MgPd5P (space group P4/mmm); MS-B86bl; formation enthalpy -0.61 eV atom⁻¹
Ga2AlB3N2Sb4 (space group Cm); DFT-r2SCAN; formation enthalpy 0.10 eV atom⁻¹